Computed values

At the hybrid DFT (HSE06) level, C replacing Al paired with Si replacing Al (C(Al)–Si(Al)) in sapphire (Al2O3) (q = -1, S = 1/2, approximately C1 symmetry) shows a N↑ − N↓ summed over all Al atoms of 0.02 electrons, a N↑ − N↓ summed over all C atoms of 0.71 electrons, a N↑ − N↓ summed over all O atoms of 0.26 electrons and a N↑ − N↓ summed over all Si atoms of 0.01 electrons.
At the LAK on r2SCAN geometries level, an In atom (bonded to 6 O; 3.18 Å from the defect) at an O vacancy with one H 2.6 Å away (charge -1; as H on metal; the missing O was bonded to 1 In, 1 Ga and 2 Zn; the metals nearest to the vacant site are Ga at 1.6 Å, In at 1.7 Å, Zn at 2.2 Å, Zn at 2.3 Å and Zn at 3.6 Å) in amorphous In-Ga-Zn oxide (In:Ga:Zn = 2:1:1) (remark: such values missed their lab check, which had only other elements; a learned potential made the glass; metals trap two of the electrons, and in HSE06 such forms are almost never as stable as charge +1) shows a ¹¹⁵In quadrupole coupling C_Q (eQV_zz/h) of -218 MHz.
At the DFT (r2SCAN) level, a Zn atom (bonded to 5 O; 3.13 Å from the defect) at interstitial H (charge -1; as H on metal; nearest metals In at 1.8 Å, Zn at 2.1 Å, Ga at 2.7 Å, Zn at 3.1 Å and Ga at 3.5 Å) in amorphous indium gallium zinc oxide with an atomic ratio of In:Ga:Zn = 3:2:1 (remark: such values missed their lab check; a learned potential made the glass; usually not the lowest form at this charge) shows a ⁶⁷Zn quadrupole coupling C_Q (eQV_zz/h) of 16.2 MHz and an EFG asymmetry parameter η of 0.79.
According to HSE06//r2SCAN+rVV10, the reaction H(g) → H(surface) on asymmetric-dimer Si0.5Ge0.5(100)-p(2×2) dosed from the pristine state to 6.5 adsorbed H per nm² (1.23 nm² supercell) (remark: r2SCAN+rVV10 missed its lab check on metals; one random arrangement of the alloy) has a mean ΔE_rxn from zero up to this coverage of -3.12 eV.
At the rev-vdW-DF2 level, Ru in place of one Si atom 5.4 Å below the Sc-terminated ScSi(010) surface (axes c < a < b) (remark: this method missed its lab check on pure metals; run without spin, though it may be magnetic) shows a substitution energy of Ru for Si relative to bulk Ru and bulk Si of 1.37 eV.
At the HSE06 (partly with r2SCAN force constants) + T-matrix and Boltzmann transport level, As replacing O (As(O)) in rhombohedral zinc indium gallium oxide ZnInGaO4 (R3m, No. 160) (ordered model, neutral defect with 1 unpaired electron, O site with 1 Ga and 3 Zn nearest neighbors, defect density 1e20 cm⁻³, orientational average) (remark: the same calculation in r2SCAN missed its lab check; leaves out scattering by the defect's spin or reorientation; the real, disordered material conducts heat much less well) shows a lattice thermal conductivity κ_L at 200 K of 20.2 W/m-K, a lattice thermal conductivity κ_L at 400 K of 10.7 W/m-K and a lattice thermal conductivity κ_L at 600 K of 7.56 W/m-K.
According to rev-vdW-DF2, N2 on Ir(211) with 9.1 preadsorbed NH per nm² (supercell area of 1.09 nm²) (remark: this method missed its lab check on clean surfaces; the layer rearranges into a higher form than its reference, and a lower one may exist) has an adsorption energy, with more negative values meaning stronger binding of -0.32 eV and a weakening of adsorption relative to the clean surface (positive if weaker) of 0.67 eV.
According to HSE06 on r2SCAN geometries, an O atom (bonded to 1 In and 3 Zn; to 1 In and 2 Zn without the defect; 2.77 Å from the defect) at interstitial H (charge -1; as H on metal; nearest metals Ga at 1.8 Å, Zn at 1.8 Å, Zn at 2.8 Å, In at 2.9 Å and Ga at 3.1 Å) in amorphous indium gallium zinc oxide with an atomic ratio of In:Ga:Zn = 1:3:2 (remark: such values missed their lab check; a learned potential made the glass; usually not the lowest form at this charge) has a NQCC C_Q for ¹⁷O of -2.97 MHz.
At the r2SCAN on r2SCAN+rVV10 geometries level, a surface O atom (bonded to 2 Hf; 3.5 Å below the adsorbate-free surface's top heavy atom) beside intact adsorbed AlMe2(OiPr) on fluorinated m-HfO2(-111) slab with 18.3 F atoms per nm² of surface (surface coverage 0.76 nm⁻²) (remark: the surface is metastable, as it has a lower form; a bond of the surface opens) shows a ground-state QTAIM charge of O of -1.19 e and a Bader charge on O in the core-hole state, including the charge of the hole of -0.72 e.
At the r2SCAN + T-matrix and Boltzmann transport level, Fe replacing C (Fe(C)) in 4H-SiC (4H, C_k site, q=+1, 1 unpaired e⁻, Fe displaced off the lattice site (interstitial adjacent to a vacancy), without carrier scattering, isotropic average) (remark: this method missed its lab check on dopants that give free carriers; the defect's scattering is probably a little low; leaves out scattering by the defect's spin or reorientation; may not be converged in the phonon mesh; rough, as it's largely extrapolated to long waves) shows a k_L (300 K, defect conc. 1e21 cm⁻³) of 57.2 W/m-K.
According to hybrid DFT (HSE06), Ge replacing Hf (Ge(Hf)) in ordered Hf0.5Zr0.5O2 (Pc, No. 7) (total magnetic moment 1 μB for q = +1 and 0 μB for q = 0) (remark: the host also self-traps holes; from an extrapolated curve; such barriers missed their lab check, and real ones can be far lower) has a classical hole trapping barrier from configuration-coordinate potential energy curves, defect charge 0 before capture of 0.07 eV and a Marcus hole-capture barrier, q = 0 of 0.08 eV.
According to TASK on r2SCAN geometries, carbon-doped AlAs (F-43m) with a dopant concentration of 6.8×10²⁰ atoms/cm³ (3.12% of the aluminum replaced) (periodic dopants in charge state q = 0, undoped lattice parameters from r2SCAN, w/o SOC) (remark: not checked against measurements) has a calculated average minority-spin in-gap impurity band energy relative to the VBM of 1.75 eV, a calculated offset from the valence band maximum to the lower edge of the minority-spin in-gap dopant band of 1.45 eV, a calculated energy from the top of the valence band to the top of the minority-spin impurity band within the bandgap of 1.82 eV, an occupied fraction of the minority-spin impurity band in the gap of 4 %, a projection of the spin-down (minority) in-gap impurity band onto the C atom of 25 % and a proportion of the impurity-induced minority-spin gap states on the carbon atom's nearest neighbours of 44 %.
According to LAK on r2SCAN geometries, Si3Ge (P-4m2) with B on 1.04% of the Si sites (3.8×10²⁰ cm⁻³) (ordered alloy, periodic array of neutral dopants, site beside 4 Si, at the undoped r2SCAN lattice, site symmetry -42m, no spin-orbit coupling) (remark: not checked against measurements; another form is close in energy, and other methods may prefer it) has a hole Fermi energy (E_v − E_F) with the acceptors replaced by host atoms and their holes compensated by jellium of 0.182 eV.
According to ωB97M-V//ωB97X-D3(BJ), the gas-phase protolysis Rh(EtCp)(cod) + HI → Rh(cod)I + EtCpH (EtCpH: 1-ethylcyclopentadiene, cod: 1,5-cyclooctadiene) (remark: this method missed its lab check on transition metals' reaction enthalpies) has a Δ_rH(298 K) of 60.2 kJ/mol, a reaction Gibbs free energy (T = 100 °C, p = 1 bar) of 38.9 kJ/mol, a reaction Gibbs free energy (T = 200 °C, p = 1 bar) of 33.4 kJ/mol, a reaction Gibbs free energy (T = 300 °C, p = 1 bar) of 28.0 kJ/mol and a reaction Gibbs free energy (T = 400 °C, p = 1 bar) of 22.8 kJ/mol.
At the r2SCAN-D4/SMD//B3LYP-D4 level, the cleavage of the Ge–O bond by aqueous HF2⁻ in the Ge(OH)3-OGe(OH)3 cluster model of GeO2 (1 explicit waters beyond the reactants, c(etchant) = 1 mol/L, associative) (remark: this method missed its lab check; in ωB97M-V/SMD it lies below a neighboring minimum, so is no barrier from that side; with so few waters the separated reactants lie too high, so the etchant seems too reactive) shows a ΔG(separated reactants → TS2) at 25 °C (H transfer) of -9.2 kJ/mol.
According to harmonic transition-state theory on RPBE//rev-vdW-DF2, SiHCH3* dissociating to CH3* + SiH* on Mo/Si-terminated tetragonal MoSi2 (110) has a log10 of the rate constant of the forward reaction in s⁻¹ at 200 °C of 0.3, a log10 of the rate constant of the forward reaction in s⁻¹ at 300 °C of 2.5, a log10 of the rate constant of the forward reaction in s⁻¹ at 400 °C of 4.0 and a lg(k_rev/s⁻¹) at 300 °C, site-normalised, unit coverages of 9.7.